Computed values

r2SCAN with HSE06 band edges run on monoclinic Ag₇TaS₆ (silver tantalum sulfide) (Pc), point defect Ti_Ta finished: number of unpaired electrons in the 0 charge state = 1, number of unpaired electrons in the -1 charge state = 0.00
r2SCAN with HSE06 band edges run on monoclinic AlV₃O₉ (aluminum vanadium oxide) (C2/c), point defect Mo_V, at (0.12, 0.1, 0.18), Wyckoff 8f (remark: further charges may be stable) finished: number of unpaired electrons in the +1 charge state = 0.00, number of unpaired electrons in the 0 charge state = 1
r2SCAN+rVV10 with HSE06 band edges run on ZB InP, point defect Ce_In finished: number of unpaired electrons in the +1 charge state = 0.00, number of unpaired electrons in the 0 charge state = 1
r2SCAN with HSE06 band edges run on tetragonal Ga₃AlP₄ (gallium aluminum phosphide) (I-42m), point defect V_P (remark: further charges may be stable) finished: number of unpaired electrons in the +3 charge state = 0.00, number of unpaired electrons in the +1 charge state = 0.00, number of unpaired electrons in the 0 charge state = 1, number of unpaired electrons in the -1 charge state = 0.00, number of unpaired electrons in the -2 charge state = 1, number of unpaired electrons in the -3 charge state = 0.00
r2SCAN with HSE06 band edges run on triclinic Ga₃AlO₆ (gallium aluminum oxide) (P-1), point defect N_O, 2i position, fractional coordinates 0.45, 0.35, 0.94 (remark: further charges may be stable) finished: number of unpaired electrons in the 0 charge state = 1, number of unpaired electrons in the -1 charge state = 0.00
r2SCAN with HSE06 band edges run on monoclinic Ga₇BN₈ (Cm), point defect V_B finished: number of unpaired electrons in the -2 charge state = 1, number of unpaired electrons in the -3 charge state = 0.00
r2SCAN with HSE06 band edges run on MgCd2S3 (Imm2), Cd vacancy (remark: further charges may be stable) finished: number of unpaired electrons in the +3 charge state = 1, number of unpaired electrons in the +2 charge state = 0.00, number of unpaired electrons in the -1 charge state = 1, number of unpaired electrons in the -2 charge state = 0.00
r2SCAN with HSE06 band edges run on monoclinic Zn₂Ge₂AsP₃ (C2), point defect Fe_Zn finished: number of unpaired electrons in the +1 charge state = 5, number of unpaired electrons in the 0 charge state = 4, number of unpaired electrons in the -1 charge state = 3